Formula	Symmetry	Case	Method	Calculated gap between the highest occupied and lowest unoccupied levels [eV]
Bi$_2$MgO$_6$	P4$_2$/mnm	Ti atom occupying a Mg lattice site (TiMg), site fraction 1/4	GGA-PBEsol	0.000
SnPb$_3$Se$_3$Te	Amm2	neutral vacant Se site (VSe) (next to 4 Pb and 2 Sn), calculated in a cell of 32 atoms	DFT-LDA	0.000